DFT results

MVS gives a (100) slab of CsNaTe in #129 (10.5 Å film) a VBM depth below vacuum of 3.9 eV.